First-principles data

crystal & space group & functional & result & lab value \\
\hline
Zr$_{2}$As$_{2}$Te & P$\bar{3}$m1 & r2SCAN+rVV10 & ρ$_{calc}$ 6.55 g/cc; energy relative to competing phases 32 meV atom⁻¹; E$_{coh}$ per atom 5.25 eV atom⁻¹; Fermi-level density of states 0.31 per eV per atom & - \\
Cs$_{2}$BaI$_{4}$ & C2 & r2SCAN & ρ$_{calc}$ 4.31 g/cc; energy relative to competing phases 20 meV atom⁻¹; E$_{coh}$ per atom 3.11 eV atom⁻¹ & Cs2BaI4 (phase not stated): density = 4.5 g/cm³ (Eu-doped) \\
GeSeS & I2$_{1}$2$_{1}$2$_{1}$ & r2SCAN+rVV10 & ρ$_{calc}$ 4.03 g/cc; energy relative to competing phases 4 meV atom⁻¹; E$_{coh}$ per atom 3.63 eV atom⁻¹ & GeSeS (α): density = 4 g/cm³ \\
ReFeNi$_{2}$ & P$\bar{1}$ & r2SCAN & ρ$_{calc}$ 12.55 g/cc; energy relative to competing phases 86 meV atom⁻¹; E$_{coh}$ per atom 5.41 eV atom⁻¹; Fermi-level density of states 0.63 per eV per atom & - \\
BP3O6N2 & C2 & r2SCAN+rVV10 & ρ$_{calc}$ 2.90 g/cc; energy relative to competing phases 22 meV atom⁻¹; E$_{coh}$ per atom 5.54 eV atom⁻¹ & - \\
Sc5C2 & R-3m & r2SCAN & ρ$_{calc}$ 3.13 g/cc; energy relative to competing phases 16 meV atom⁻¹; E$_{coh}$ per atom 5.53 eV atom⁻¹; Fermi-level density of states 0.54 per eV per atom & - \\
Ca$_{6}$NbO$_{8}$ & Fm$\bar{3}$m & r2SCAN & ρ$_{calc}$ 3.58 g/cc; energy relative to competing phases 53 meV atom⁻¹; E$_{coh}$ per atom 5.92 eV atom⁻¹ & - \\
BaPtI$_{4}$ & I4/mcm & r2SCAN & ρ$_{calc}$ 5.71 g/cc; energy relative to competing phases 100 meV atom⁻¹; E$_{coh}$ per atom 3.17 eV atom⁻¹ & - \\